Computed values

1. CuInTe2 [I-42d], (110) surface: band alignment (HSE06, as a correction to r2SCAN+rVV10) CBM energy above the H⁺/H₂ level at pH 7 (HSE06) -0.10 eV, band-edge overpotential for oxygen evolution χ(O₂) at pH 7 (HSE06) -0.11 eV, HSE06 limiting driving force for water splitting at pH 7 on the most stable surface -0.11 eV